Calculations on the (110) surface plane of MgSc3Ru2 (P4/mmm) (6.8 Å slab) with vdW-DF2 yield a work function of 3.41 eV.
Calculations on MnNiP (P4/nmm) with PBEsol yield a computed band gap of 0.00 eV.
With PBEsol, we obtain for Cs2AuCuSe2 (C2/m) a bulk modulus of 16 GPa.
Calculations on a neutral Cu vacancy in Sr2Cu3Al6 (P31m) (33-atom cell, from the pure elements) with PBEsol yield a defect formation energy of 0.93 eV.
With PET-MAD-S 1.6 (machine-learned potential), we obtain for RbMg2Hg2As3 (Pmmm) a volume of 26.3 Å³ per atom.
With HSE06, we obtain for a neutral Ga vacancy (10-fold site) in YGa3Al2 (P-3m1) (36-atom cell) (remark: doubtful) a density of states within about 0.4 eV of the Fermi level of 0.331 states/eV per atom.
With HISS, we obtain for La2PdNi3As4 (P-4m2) a density of states within about 0.4 eV of the Fermi level of 0.319 states/eV per atom.
Calculations on Zr6Ni2LiCu3Al6 (P-6) with r²SCAN yield a volume of 16.4 Å³ per atom.
Calculations on the (0001) surface of VCo3Ni3 (P63/m) (10.0 Å film) with PBEsol+DMFT yield a largest lasting moment of a d shell in the paramagnet of 0.886 μB, a largest instantaneous moment of a d shell of 2.191 μB and a mass enhancement of the quasiparticles of 2.227.
Calculations on the point defect V_Ni^0 in Ti3Pt2NiSi3 (P3m1) (36 atoms per supercell, pure elements as reference) with SevenNet-0 (machine-learned potential) yield a defect formation energy of 1.26 eV.
Calculations on In5Ga3As3Sb5 (Cm) with r2SCAN-L yield a computed gap between filled and empty levels of 0.000 eV.
With PBEsol, we obtain for the point defect Zn_Pt in Mg5YPt (Cmcm) (1 in every 6 substituted) a density of states within about 0.4 eV of the Fermi level of 0.492 states/eV per atom.
With HSEsol, we obtain for the (100) surface plane of Sr2NbO4 (I4/mmm) (4.0 Å slab) a computed band gap of 0.00 eV.
With HISS+SOC, we obtain for the (010) surface plane of IrAsTe (P2_1/c) (12.3 Å slab) (remark: doubtful: it includes the strain energy of another functional's geometry) a surface energy of 1.45 J/m².
Calculations on Al substituting for Si (site 2 of 2) in ZrNb2Si2C5 (P3m1) (1 in 8) with HSE06 yield a density of states within about 0.4 eV of the Fermi level of 0.153 states/eV per atom.
With r2SCAN+rVV10, we obtain for a 2D form of Ca2MnI6 (R-3) (layer count 2) a net moment of 0.56 μB per atom.